DFT (PBEsol) run on orthorhombic Cr2Ir (space group Cmcm, no. 63), +3% equibiaxial strain in (001), other strain components zero (remark: doubtful: the average over energy may be far from the value at the Fermi level itself, and can even change the other way) finished: near-Fermi-level density of states (DOS, window half-width ≈ 0.2 eV) = 1.193 states/eV per atom
BEEF-vdW run on Al4N3Sb (space group P-4m2) finished: near-Fermi-level density of states (DOS, window half-width ≈ 0.2 eV) = 0.300 states/eV per atom
DFT (PBEsol) run on monoclinic Ni2Cu4Al (space group C2/m, no. 12) finished: near-Fermi-level density of states (DOS, window half-width ≈ 0.2 eV) = 0.483 states/eV per atom
rev-vdW-DF2 run on Ta2AgTe4 (space group P3m1) finished: near-Fermi-level density of states (DOS, window half-width ≈ 0.2 eV) = 0.618 states/eV per atom